Computed values

SnK₂GeSb₂ [P3m1], bismuth incorporated on the tin sublattice (BiSn) (site 1 of 2), 1 in every 8 substituted
functional: DFT (r2SCAN)
remark: doubtful: the moment doesn't fit the electron count, so bands are partly filled on this k-mesh
M_tot per cell: 0.557 μ_B
largest single-site spin moment (m_max): 0.053 μ_B

rutile-type SiO₂, neutral silicon monovacancy (VSi), 48 atoms/cell
functional: mBJ
M_tot per cell: 4 μ_B
largest single-site spin moment (m_max): 0.650 μ_B

Ba2ZrSnO6 [Fm-3m], Sb substituting for Sn, 1 in 4
functional: r2SCAN+D3(BJ)-ATM
remark: doubtful
M_tot per cell: 0.407 μ_B
largest single-site spin moment (m_max): 0.072 μ_B

Ta₂NaKO₆ [P4/mmm], nitrogen incorporated on the oxygen sublattice (NO) (4-fold site), 1 in every 24 substituted
functional: DFT (r2SCAN)
M_tot per cell: 1 μ_B
largest single-site spin moment (m_max): 0.594 μ_B

ordered Hf₀.₅Ti₀.₅O₂ [P2₁], neutral hafnium monovacancy (VHf), 24 atoms/cell
functional: DFT-PBE
M_tot per cell: 4.001 μ_B
largest single-site spin moment (m_max): 0.685 μ_B

Sn2S3Se [P3m1], P substituting for S (site 1 of 3), 1 in 12
functional: optB88-vdW
remark: doubtful: the moment doesn't fit the electron count, so bands are partly filled on this k-mesh
M_tot per cell: 0.508 μ_B
largest single-site spin moment (m_max): 0.192 μ_B

GeSi₂N₄ [Pm], neutral silicon monovacancy (VSi) (site 2 of 4), 28 atoms/cell
functional: RPBE
M_tot per cell: 4 μ_B
largest single-site spin moment (m_max): 0.860 μ_B

ordered MoSe₀.₅Te₁.₅ [P3m1], chlorine incorporated on the selenium sublattice (ClSe) (site 2 of 2), 12.5% Cl substitution
functional: DFT (LDA)
remark: doubtful
M_tot per cell: 0.069 μ_B
largest single-site spin moment (m_max): 0.022 μ_B